{"compound": "amorphous phase of InGaZnO4 (270 K/ps quench)", "system": "O atom (neighbours Zn at 1.98 Å (which has 4 O), Zn at 1.98 Å (5 O), In at 2.08 Å (4 O), Zn at 2.19 Å (4 O); 3.14 Å from the defect) at an O vacancy holding one H (charge -1; as H on metal; the missing O was bonded to 2 In and 1 Ga; nearest metals Ga at 1.6 Å, In at 2.1 Å, In at 2.7 Å, Ga at 3.5 Å and Ga at 3.6 Å)", "method": "r2SCAN ΔSCF", "remark": "not checked against measurements; a learned potential made the glass; it may ionize in a larger cell; metals trap two of the electrons, and in HSE06 such forms are almost never as stable as charge +1; without the cell's charged background, about 0.2 eV higher per unit of positive charge", "core-electron binding energy shift ΔCEBE of O 1s from the O mean in the defect-free film [eV]": -0.37}